First-principles data

[r2SCAN] YBO2Se in Cmc21, (100)-oriented surface, YBO2Se-terminated, with YBO2Se beneath: surface energy per unit area = 0.5 J/m2
[r2SCAN] Fe3Al2B2 in P2/m, (10-1)-oriented surface, Al-terminated, with Fe beneath: surface energy per unit area = 2.0 J/m2
[r2SCAN+U] cobalt antimonate (CoSb2O6) in P42/mnm, (100)-oriented surface, terminated by 3 O, with CoSb2 beneath: surface energy per unit area = 1.4 J/m2
[r2SCAN] β-barium tetraborate, (001)-oriented surface, terminated by BaB2O3 (out of BaB4O3), with 2 B (out of BaB4O3), 4 O, 4 O, BaB4O3 and BaB4O3 beneath: surface energy per unit area = 0.8 J/m2
[r2SCAN] ν-samarium borate, (001)-oriented surface, terminated by 2 O, with Sm beneath: surface energy per unit area = 0.8 J/m2
[r2SCAN] Y6GaAl2 in Immm, (011)-oriented surface, terminated by half a plane of Ga, with YAl beneath: surface energy per unit area = 1.1 J/m2
[r2SCAN] Zn2MoO4(SeO3) in P21, (101)-oriented surface, O-terminated, with O, Se (out of MoOSe), MoO (out of MoOSe), 2 O, ZnO2 and Zn beneath: surface energy per unit area = 0.5 J/m2
[r2SCAN] zirconium molybdate (ZrMo2O8) in C2/c, (110)-oriented surface, O-terminated, with half a plane of Mo, O, O, 2 O and MoO beneath: surface energy per unit area = 0.6 J/m2